Calculations on RbIO3 in Pmn21 with PET-OMat-S (machine-learned potential) yield a lowest optical-branch frequency at the BZ center (negative for an imaginary mode) of -39.85 cm-1.
With r²SCAN+D3(BJ), we obtain for K2CsSbO4 in I-4 a lowest optical-branch frequency at the BZ center (negative for an imaginary mode) of 16.06 cm-1, an average ε_∞ of 2.646, a direction-averaged n(0) of 1.627 and a birefringence Δn (n_e − n_o) of -0.020.
Calculations on BaS3 (barium trisulfide) in Aea2 with DFT-PBEsol yield a lowest optical-branch frequency at the BZ center (negative for an imaginary mode) of 45.72 cm-1.
Calculations on ZrSe2I2 in C2/m (ε_biax = -1% in the (001) plane) with r²SCAN+D3(BJ) yield a lowest optical-branch frequency at the BZ center (negative for an imaginary mode) of 47.45 cm-1.
Calculations on KLa2NbO6 in C2/m (+3% biaxial strain in the (010) plane) with PET-OMat-S (machine-learned potential) yield a lowest optical-branch frequency at the BZ center (negative for an imaginary mode) of 78.82 cm-1.
With r²SCAN+rVV10, we obtain for GaBi3Se3Te3 in Pm a lowest optical-branch frequency at the BZ center (negative for an imaginary mode) of -72.40 cm-1.
With DFT-PBEsol, we obtain for Au3Cu in Pm-3m (under uniaxial strain of -4.5% in the [111] direction, other dimensions fixed) a lowest optical-branch frequency at the BZ center (negative for an imaginary mode) of 90.88 cm-1.
With PET-MAD-S 1.6 (machine-learned potential), we obtain for HfTaNb4N6 in P-6m2 a lowest optical-branch frequency at the BZ center (negative for an imaginary mode) of 68.39 cm-1.